Calculated properties

- gas-phase reaction BiMe2(NiPr2) → BiMe2 + NiPr2: a collision-limit estimate on ωB97M-V//PBE0-D3(BJ) (remark: not checked against measurements) upper-limit estimate of log10(k∞ / s⁻¹) at T = 200 °C 0.9, upper-limit estimate of log10(k∞ / s⁻¹) at T = 300 °C 4.1, upper-limit estimate of log10(k∞ / s⁻¹) at T = 400 °C 6.4
- H₂(ads) → 2 H(ads) on Mo(321) covered with 5.4 SiCl nm⁻², supercell area of 1.11 nm²: harmonic transition-state theory on optB88-vdW//rev-vdW-DF2 (remark: the same calculation in rev-vdW-DF2 missed its lab check on clean surfaces' barriers; an adsorbed state may be short-lived; the layer is metastable) base-10 logarithm of the per-site reverse rate constant in s⁻¹ at 300 °C and unit coverages 5.5
- amorphous ternary oxide containing indium and gallium in a mole ratio of 2 to 1, In atom (bonded to 6 O; 3.07 Å from the defect) at interstitial H (charge -1; as a hydroxyl; nearest metals In at 2.4 Å, In at 2.6 Å, In at 2.7 Å, In at 2.8 Å and Ga at 3.1 Å): LAK on r²SCAN geometries (remark: such values missed their lab check, which had only other elements; a learned potential made the glass; metals trap two of the electrons, and in HSE06 such forms are almost never as stable as charge +1) ¹¹⁵In C_Q -202 MHz
- TaN (P6̄m2), WC prototype, isotropic in-plane tensile strain in (0001), out-of-plane dimension relaxed: RPBE mean in-plane true stress σ∥ (biaxial ε = 0.8%) 5.84 GPa, mean in-plane true stress σ∥ (biaxial ε = 2%) 13.9 GPa, mean in-plane true stress σ∥ (biaxial ε = 4%) 25.5 GPa, mean in-plane true stress σ∥ (biaxial ε = 6%) 35.1 GPa, mean in-plane true stress σ∥ (biaxial ε = 8%) 42.8 GPa, mean in-plane true stress σ∥ (biaxial ε = 10%) 48.9 GPa
- a-InGaZnO₄ obtained at a quenching rate of 3 K ps⁻¹, O atom (bonded to 1 In and 2 Ga at 1.85 to 2.19 Å) (the higher in coupling of 2 such), non-defective cell, melt-quench realization 5: LAK on r²SCAN geometries (remark: such values missed their lab check; a learned potential made the glass) ¹⁷O QCC (C_Q) 5.32 MHz
- gas-phase electron-impact dissociative ionization e + SbCl₂Br → SbCl₂⁺ + Br + 2e: ωB97M-V//ωB97X-D3(BJ) (remark: not checked against measurements) thermodynamic threshold (T = 0 K) 11.02 eV
- wurtzite ZnO(101̄0) slab with 17.9 hydrogen atoms adsorbed per square nanometer of its initially bare face, 1.34 nm² supercell: r²SCAN+rVV10 (remark: a rebuilt layer, which a real surface needn't reach; from a provisional projection) mean ICOHP in the unmodified structure for the back bonds to Zn that remain intact when surface O binds 1 added H and is lifted -2.20 eV, bond-averaged ICOHP after modification between a lifted surface O bound to 1 added H and the Zn neighbours to which it is still back-bonded -2.12 eV
- tetragonal (P42/nmc) phase of ZrO₂ doped with Zn on 3.12% of cation sites, with 1.56% of the O sites vacant for charge compensation, zero external stress, random alloy modelled by one Zr₃₁ZnO₆₃ SQS: r²SCAN+rVV10 mean qB(Zn) 1.36 e, mean qB(Zr) 2.69 e, mean qB(O) -1.35 e
- reaction of H₂SO₄ with MoO₂(OH)–OMoO₂OH (model compound for MoO₃) that cleaves the Mo–O linkage in aqueous solution, 3 extra explicit H2O, [preassociated etchant] = 1 M, via initial coordination of the entering group to the metal: r²SCAN-D4/SMD//B3LYP-D4 (remark: this method missed its lab check; no saddle was found, so a constrained structure stands in for it; in ωB97M-V/SMD it lies below a neighboring minimum, so is no barrier from that side; includes the metal's uptake of water; the metal may hold too few waters; forms with a further bridge, which can be much lower, were left out) ΔG of TS2 vs. separated reactants (Mo–O cleavage, 25 °C) 29.0 kJ/mol
- dissociative (e,2e) reaction of gas-phase MoCl₄(NH₂) leading to neutral MoCl₃(NH₂) and the Cl⁺ ion: PBE0-D3(BJ)//ωB97X-D3(BJ) (remark: not checked against measurements) thermodynamic threshold (T = 0 K) 15.47 eV
- Li atom at an interstitial site inside a suspended 2H-MoSe₂ monolayer: r²SCAN+rVV10 + SOC (remark: the same atoms are lower as another defect; such values missed their lab check) (−/0) CTL above the VBM 1.23 eV, (−/0) CTL below the CBM 0.24 eV, charge-state transition energy E(0/-1) on the absolute vacuum scale -4.25 eV, (2−/−) CTL above the VBM 2.02 eV, (2−/−) CTL below the CBM -0.56 eV, charge-state transition energy E(-1/-2) on the absolute vacuum scale -3.46 eV
- In-Ga-Zn oxide (amorphous, 4:2:3 metal atomic ratio), O atom (neighbours In at 2.09 Å (which has 5 O), In at 2.12 Å (5 O), In at 2.20 Å (6 O); H at 2.30 Å; 2.3 Å from the defect) at interstitial H (charge -1; as H on metal; nearest metals Zn at 1.6 Å, In at 1.9 Å, In at 2.4 Å, In at 3.1 Å and In at 3.2 Å): HSE06 on r²SCAN geometries (remark: such values missed their lab check; a learned potential made the glass; usually not the lowest form at this charge; includes a lasting rearrangement of the glass) ¹⁷O QCC (C_Q) 5.55 MHz, electric field gradient asymmetry parameter 0.39
- β-Si3N4(0001) with 6.0 OH and 6.0 NH per nm², MoF6 adsorbed, 1.50 nm² cell: transition-state theory on HSE06-D3(BJ)//r²SCAN+rVV10 (remark: not checked against measurements; includes a surface proton's move; the slab has a lower form) Arrhenius activation energy of molecular desorption at 250 °C 0.47 eV, log10 of the molecular desorption rate constant in s⁻¹ at 150 °C 11.4, log10 of the molecular desorption rate constant in s⁻¹ at 250 °C 12.5
- monoclinic P21/c ZrO₂ doped with 12.5% Si on the cation sites, zero external stress, random alloy modelled by one Zr₂₈Si₄O₆₄ SQS: r²SCAN+rVV10 (remark: the monoclinic phase is strongly distorted; a more distorted form of the stress-free monoclinic phase is lower) density 5.571 g cm⁻³, effective frequency of the polar phonons 326 cm^-1
- Rh + Lu system (two neutral atoms in free space), lowest electronic state found, head-on collision, vs. center-of-mass energy: scalar-relativistic ωB97M-V (remark: not checked against measurements) r_min at 1 eV 1.703 Å, r_min at 3 eV 1.652 Å, r_min at 10 eV 1.535 Å, r_min at 30 eV 1.369 Å, r_min at 100 eV 1.144 Å, r_min at 300 eV 0.932 Å
- In-Ga-Zn oxide (amorphous, 2:2:1 metal atomic ratio), O atom (of a hydroxyl; neighbours Zn at 2.00 Å (which has 4 O), In at 2.18 Å (6 O); H at 0.976 Å; 0.98 Å from the defect) at interstitial H (charge +1; as a hydroxyl; nearest metals Zn at 2.4 Å, Zn at 2.4 Å, In at 2.7 Å, In at 3.4 Å and Ga at 3.5 Å): LAK ΔSCF on r²SCAN geometries (remark: a learned potential made the glass; without the cell's charged background, about 0.2 eV higher per unit of positive charge) ΔBE(O 1s) relative to the O mean in the defect-free film 1.36 eV
- Cu₂O(100) slab with 5.6 bridge-bonded OH per nm² (native Cu oxide model), reaction HfCl4 → HfCl3* + Cl* at a full inhibitor layer of butylphosphonic acid (bound by BuPO3H2 + OH* → PC4H10O3* + H2O; 5.6 per nm²), in-plane cell area 1.43 nm², pressure of the gas 10 Pa: transition-state theory on HSE06-D3(BJ)//r²SCAN+rVV10 (remark: not checked against measurements; a surface atom is drawn up, over an unknown barrier; from a constrained structure, not a true saddle; the final products' energy is unknown; with estimated vibrations) log10(net TOF / s⁻¹) at 150 °C, without competing reactions -67.0, log10(net TOF / s⁻¹) at 250 °C, without competing reactions -54.2, log10(net TOF / s⁻¹) at 350 °C, without competing reactions -45.5
- the gas-phase dissociative electron attachment e⁻ + Si(NH2) → Si + NH2⁻: CCSD(T)//ωB97X-D3(BJ) (remark: not checked against measurements) thermodynamic threshold (T = 0 K) 3.62 eV
- amorphous Ga-Zn oxide (Ga:Zn = 1:5), Zn atom (neighbours O at 1.94, 1.94 and 2.00 Å; nearest metal Ga at 2.96 Å; 1.93 Å from the defect) at an O vacancy (charge +1; the missing O was bonded to 1 Ga and 2 Zn; nearest metals Ga at 1.8 Å, Zn at 1.9 Å, Zn at 2.6 Å, Zn at 2.8 Å and Zn at 2.9 Å): LAK on r²SCAN geometries (remark: not checked against measurements; a learned potential made the glass; the isotropic part lacks core polarization; this form is never the stable one in HSE06) zinc-67 isotropic hyperfine constant 63.9 MHz, ⁶⁷Zn hyperfine coupling Axx (smallest-magnitude principal value) 55.1 MHz, principal value of A(⁶⁷Zn) with the second-largest magnitude 58.4 MHz, principal ⁶⁷Zn hyperfine coupling constant of largest magnitude 78.3 MHz
- H interstitial in 3:1:1 (In:Ga:Zn) amorphous In-Ga-Zn oxide, 168-atom supercell, sample 5: HSE06 (relaxed in HSE06) (remark: a learned potential made the glass; the activation energy is too high, to judge by measurements) Em (long-range, from the deepest site), q = +1 1.36 eV
- Al (Fm3̄m), cleavage through a sheet of Ta on Al sites in the (111) plane, 3.63 Ta atoms/nm² (1 per 4 primitive surface cells), charge-neutral supercell, cleaved between atomic layers 2.30 Å apart: r²SCAN normal traction Tn at rigid opening δ = 0.25 Å 12.2 GPa, normal traction Tn at rigid opening δ = 0.45 Å 15.7 GPa, normal traction Tn at rigid opening δ = 0.52 Å 15.9 GPa, normal traction Tn at rigid opening δ = 0.65 Å 15.4 GPa, normal traction Tn at rigid opening δ = 0.9 Å 12.7 GPa, normal traction Tn at rigid opening δ = 1.4 Å 7.69 GPa
- splitting of Ir(CO)₃* into Ir(CO)₂* + CO* on the mixed aluminum/iridium-terminated IrAl(110) surface: RPBE//rev-vdW-DF2 (remark: this method puts whole depositions too far uphill) reaction energy at infinite separation of the adsorbed species -0.68 eV
- amorphous Al₂O₃ surface with an OH density of 7.2 nm⁻², reaction EtOH → OEt* + H* (by O-H scission; EtOH = ethanol), in-plane cell area 1.11 nm², pressure of the gas 10 Pa: transition-state theory on HSE06-D3(BJ)//r²SCAN+rVV10 (remark: r2SCAN+rVV10 missed its lab check on sticking probabilities; one patch of a glass that a learned potential made; the product can fall back, so it assumes a further step that takes 1 s; the product is barely a minimum; the slab has a lower form; with estimated vibrations) log10(net TOF / s⁻¹) at 150 °C, without competing reactions -6.8, log10(net TOF / s⁻¹) at 250 °C, without competing reactions -8.1, log10(net TOF / s⁻¹) at 350 °C, without competing reactions -9.0, log10(net TOF / s⁻¹) at 450 °C, without competing reactions -9.6
- an adlayer of Cp on Al/Co-terminated CoAl(110), 1.6 nm² cell: RPBE//rev-vdW-DF2 (remark: not checked against measurements; lies above a mixture of thinner and denser layers in rev-vdW-DF2) mean formation energy per adsorbate at 3.8 per nm², against CH₄(g) and H₂(g) 6.99 eV